According to rev-vdW-DF2, the In_Sn defect (next to 4 Au and 2 Sb) in tetragonal AuSn3Sb2 [I4/mmm, #139] (1 in 15) has a density of states within about 0.4 eV of the Fermi energy of 0.471 states/eV per atom.